Sr₅As₃ (space group P6₃/mcm, No. 193), Zr_Sr center (14-fold site), 1 in 30 | rev-vdW-DF2 | near-Fermi-level density of states (DOS, window half-width ≈ 0.4 eV) 0.373 states/eV per atom
CoB (space group I4₁/amd, No. 141), Ni_Co center, 1 in 16 | HSE12s | near-Fermi-level density of states (DOS, window half-width ≈ 0.4 eV) 0.222 states/eV per atom
Sc₆SbAs₃S₂ (space group P-1, No. 2) | hybrid DFT (HSE06) | near-Fermi-level density of states (DOS, window half-width ≈ 0.4 eV) 0.265 states/eV per atom
Ni (space group Fm-3m) | DFT-LDA | near-Fermi-level density of states (DOS, window half-width ≈ 0.4 eV) 1.508 states/eV per atom | degree of spin polarisation around E_F -62.06 % | largest on-site spin moment 0.644 μB [experiment: ordered moment 0.6 μB (fcc, for Ni, 0 K, neutron diffraction)]
Ca₂Pt₄AgGa₃ (space group P-4m2, No. 115), Caᵢ⁰ center, 40-atom cell | hybrid DFT (HSE06) | near-Fermi-level density of states (DOS, window half-width ≈ 0.4 eV) 0.267 states/eV per atom
NbMo₃C₄ (space group Fmm2, No. 42) | DFT (r2SCAN) | near-Fermi-level density of states (DOS, window half-width ≈ 0.4 eV) 0.375 states/eV per atom
K₂Mo₃As₃ (space group P-6m2, No. 187), Hᵢ⁰ center, 32-atom cell | DFT (PBEsol) | near-Fermi-level density of states (DOS, window half-width ≈ 0.4 eV) 0.461 states/eV per atom
BaYCo₄P₄ (space group P4/mmm, No. 123), Nᵢ⁰ center, 40-atom cell | DFT (r2SCAN) (remark: doubtful: the cells may be in different spin or electronic states, so their differences needn't come from the stated change) | near-Fermi-level density of states (DOS, window half-width ≈ 0.4 eV) 0.513 states/eV per atom
Y4Co3NiSn2 (space group Cm) | hybrid DFT (HSE06) | near-Fermi-level density of states (DOS, window half-width ≈ 0.4 eV) 0.387 states/eV per atom | degree of spin polarisation around E_F 1.22 % | largest on-site spin moment 1.752 μB
Rh₃Ni₂ (space group I4/mmm, No. 139), Pd_Rh center (next to 4 Ni and 8 Rh), 1 in 15 | BEEF-vdW | near-Fermi-level density of states (DOS, window half-width ≈ 0.4 eV) 1.747 states/eV per atom
SrPd₄Bi₂ (space group I4/mcm, No. 140) | hybrid DFT (HSE06) | near-Fermi-level density of states (DOS, window half-width ≈ 0.4 eV) 0.421 states/eV per atom
SrPd₂Zn (space group C2/m, No. 12), Vac_Sr⁰ center (20-fold site), 36-atom cell | DFT (PBEsol) | near-Fermi-level density of states (DOS, window half-width ≈ 0.4 eV) 0.335 states/eV per atom
Fe₂CoAuN (space group P4/mmm, No. 123) | DFT (r2SCAN) | near-Fermi-level density of states (DOS, window half-width ≈ 0.4 eV) 0.675 states/eV per atom | degree of spin polarisation around E_F -76.27 % | largest on-site spin moment 2.828 μB | E_mix (ref. Co₃AuN and Fe₃AuN, both Pm-3m) -6.794 meV/atom
Mg₄In₂N (space group I4₁/amd, No. 141), Vac_In⁰ center, 28-atom cell | TPSS | near-Fermi-level density of states (DOS, window half-width ≈ 0.4 eV) 0.245 states/eV per atom
Ag₆InGa₈ (space group R-3, No. 148), Ag_Ga⁰ center (9-fold site), 30-atom cell | HISS (remark: doubtful) | near-Fermi-level density of states (DOS, window half-width ≈ 0.4 eV) 0.233 states/eV per atom
Ni2B (space group Fm-3m), neutral B vacancy, 24-atom cell | MS-PBEl | near-Fermi-level density of states (DOS, window half-width ≈ 0.4 eV) 0.539 states/eV per atom